formula & symmetry & case & method & remark & result & expt. \\
\hline
MnFe2Pt3 & P4/mmm & - & PBEsol & - & total magnetic moment per atom 1.85 μ_B/atom & - \\
Ti2NbTa2C5 & R3m & -3% uniaxial strain along [1-100] & PBEsol & - & mean transverse normal strain 0.723 % & - \\
HfPtS4 & P2/m & +0.8% biaxial strain in the (001) plane & PBE+D3(BJ) & - & longest center-to-vertex distance in the S coordination polyhedron 2.545 angstrom; ε⊥ (normal to the (001) plane) -0.373 % & - \\
Ag2Ga3 & P-3m1 & - & MACE-MPA-0 (machine-learned potential) & - & Voigt–Reuss–Hill shear modulus 4.91 GPa; Young's modulus E in the Hill approximation 14.33 GPa; single-crystal elastic constant C11 66.57 GPa; single-crystal elastic constant C12 55.26 GPa; single-crystal elastic constant C13 51.16 GPa; single-crystal elastic constant C33 74.40 GPa & - \\
wurtzite AlSb & - & +2.25% biaxial strain in the (0001) plane & AM05 & - & orientationally averaged effective hole mass (harmonic average) 0.175 m_e & unstrained AlSb (F-43m): hole mass 0.39 m_e \\
Li3Ag2F5 & Immm & - & PBEsol & - & CBM effective mass 0.90 m_e & - \\
Cu2MgSiO4 & P-3m1 & - & PBE & doubtful & electronic DOS in a window of about ±0.2 eV centered on the Fermi energy 0.352 states/eV per atom & - \\
NiAs-type MoN & P6_3/mmc & -1.5% uniaxial strain along [0001] & LDA & - & electronic DOS in a window of about ±0.2 eV centered on the Fermi energy 0.445 states/eV per atom; mean Fermi speed 7.256 10⁵ m/s; elastic strain energy 5.010 meV per atom; uniaxial tensile stress (negative in compression) -10.89 GPa & - \\
Ba2MnVO6 & Pmm2 & - & PBEsol & - & electronic DOS in a window of about ±0.2 eV centered on the Fermi energy 0.213 states/eV per atom; spin polarization near the Fermi level 4.70 %; maximum site-projected spin moment 2.845 μB & - \\
MoSeTe & - & isolated sheet, +0.5% biaxial strain in its plane & PBE & doubtful & E_vac − E_CBM 4.29 eV & - \\
RhCo & P-6m2 & -1.2% biaxial strain in the (10-10) plane & rSCAN & - & electronic DOS in a window of about ±0.2 eV centered on the Fermi energy 0.775 states/eV per atom; mean Fermi speed 4.609 10⁵ m/s; spin polarization near the Fermi level -46.69 %; maximum site-projected spin moment 2.072 μB & - \\
SnS2 & I4/m & - & MACE-MPA-0 (machine-learned potential) & doubtful: it includes the strain energy of another functional's geometry & ΔHf -0.29 eV/atom & SnS2 (hexagonal, P-3m1): formation enthalpy -153.6 kJ/mol (298.15 K) \\